Calculated properties

Bi2In3S7 in Cmc21, (100) surface by r2SCAN => adsorption energy of whole H2O in r2SCAN -0.69 eV